r2SCAN+U run on rosiaite-type manganese(II) antimonate finished: splitting between the top valence band and the next same-spin band = 0.00 eV